Computed values

We ran r2SCAN on Ni4Zn2AlGe (space group No. 139) and found that its magnetic moment is 0.00 μB per atom.
We ran r2SCAN on LuPt2Cu (space group No. 123) and found that its magnetic moment is 0.00 μB per atom.
When Tm3AlO6 (space group No. 36) is calculated with r2SCAN (remark: 4f moments left out), the magnetic moment is 0.00 μB per atom.
When Ba2CaSnTe4 (space group No. 10) is calculated with r2SCAN, the magnetic moment is 0.00 μB per atom.
We ran r2SCAN on Nb7Pb2C6 (space group P-3m1) and found that its magnetic moment is 0.00 μB per atom.
We ran r2SCAN on Na23Nb8O32 (space group P1) (remark: the magnetic order is undecided) and found that its magnetic moment is 0.02 μB per atom.
When Ti4Fe9Ga3 (space group No. 221) is calculated with r2SCAN, the magnetic moment is 1.06 μB per atom.
We ran r2SCAN on DyRuBeB (space group No. 19) (remark: 4f moments left out) and found that its magnetic moment is 0.00 μB per atom.
We ran r2SCAN on Pd4ZnIn3 (space group No. 123) and found that its magnetic moment is 0.00 μB per atom.
When LiGdZn6Ni8(CN)32 (space group P222) is calculated with r2SCAN (remark: the magnetic order is undecided), the magnetic moment is 0.09 μB per atom.
We ran r2SCAN on Zn2Pt3O8 (space group No. 212) and found that its magnetic moment is 0.00 μB per atom.
When Bi3CuO6 (space group No. 10) is calculated with r2SCAN+U, the magnetic moment is 0.00 μB per atom.
When TlBi5B10O24 (space group No. 2) is calculated with HSE06+D3, the magnetic moment is 0.00 μB per atom.
When Ru3IrGaGe3 (space group No. 146) is calculated with r2SCAN, the magnetic moment is 0.00 μB per atom.
When CsBaHf6N9 (space group No. 149) is calculated with r2SCAN, the magnetic moment is 0.00 μB per atom.
When Al3VO6 (space group No. 12) is calculated with r2SCAN+U, the magnetic moment is 0.00 μB per atom.
When RaAc5Sb2Te4 (space group No. 123) is calculated with r2SCAN+rVV10, the magnetic moment is 0.00 μB per atom.
We ran r2SCAN on ScNbMnAl3 (space group No. 186) and found that its magnetic moment is 0.00 μB per atom.
We ran r2SCAN on CaTm2Ru2 (space group No. 139) (remark: 4f moments left out) and found that its magnetic moment is 0.00 μB per atom.
We ran r2SCAN+rVV10 on LiBaMgGaSiN4 (space group No. 77) and found that its magnetic moment is 0.00 μB per atom.
We ran r2SCAN on In2Zr6C3S6 (space group No. 148) and found that its magnetic moment is 0.00 μB per atom.
When Ta3VSb12O32 (space group No. 1) is calculated with HSEsol, the magnetic moment is 0.00 μB per atom.
We ran r2SCAN on Ni2In2O7 (space group No. 2) and found that its magnetic moment is 0.00 μB per atom.
We ran r2SCAN+rVV10 on ZrCu2As2 (space group No. 164) and found that its magnetic moment is 0.00 μB per atom.
We ran r2SCAN on K5Ba3Bi4Hf4O24 (space group No. 215) and found that its magnetic moment is 0.00 μB per atom.
We ran r2SCAN+rVV10 on In2Ga3AlAs6 (space group No. 1) and found that its magnetic moment is 0.00 μB per atom.
We ran r2SCAN on Pt2CuSi2 (space group P-3m1) and found that its magnetic moment is 0.00 μB per atom.
When Pb3HfO8 (space group No. 65) is calculated with HSE06, the magnetic moment is 0.00 μB per atom.
When Sr3BiO (space group Pm-3m) is calculated with r2SCAN+rVV10, the magnetic moment is 0.00 μB per atom.
We ran r2SCAN on Ag9Au2Sb (space group C2/m) and found that its magnetic moment is 0.00 μB per atom.
We ran r2SCAN on SrRh2P4 (space group No. 139) and found that its magnetic moment is 0.00 μB per atom.
When K2CuSiO4 (space group Pca21) is calculated with r2SCAN (remark: the magnetic order is undecided), the magnetic moment is 0.12 μB per atom.